DFT results

[r²SCAN] Hf2TiNbN4 [P2/m], Bi atom occupying a Hf lattice site (BiHf) (site 2 of 2), 1-in-8 replacement: density of states within about 0.4 eV of the Fermi level = 0.361 states/eV per atom
[PBEsol] RuAl [P4/mmm], biaxially strained by +3% in the (001) plane: density of states within about 0.4 eV of the Fermi level = 0.757 states/eV per atom
[MACE-MPA-0 (machine-learned potential)] TaW(010) surface [Cmmm], 9.2 Å thick: surface energy = 2.77 J/m²
[r2SCAN+D3(BJ)] monoclinic NbTe2, Ta atom occupying a Nb lattice site (TaNb) (site 1 of 2), 1-in-9 replacement: density of states within about 0.4 eV of the Fermi level = 0.394 states/eV per atom
[PBEsol] β-SiC, P atom occupying a Si lattice site (PSi), 1-in-27 replacement: substitution energy = 1.16 eV
[r²SCAN] Na2TaSbO6 [P21/c]: energy of mixing from NaTaO3 and NaSbO3 in the Pnma structure = -13.09 meV/atom
[r2SCAN+rVV10] B1 GeC (remark: doubtful): density of states within about 0.4 eV of the Fermi level = 0.308 states/eV per atom
[PBE] TaP [P-6m2], Mo atom occupying a Ta lattice site (MoTa), -1.2% biaxial strain in the (0001) plane, 1/18 doping: density of states within about 0.4 eV of the Fermi level = 0.176 states/eV per atom